Computed values

1. gallium niobium oxide GaNb3O9 in Pmc2_1, element: Nb: DFT-r2SCAN average screening contribution to the Nb 3d5/2 shift 1.79 eV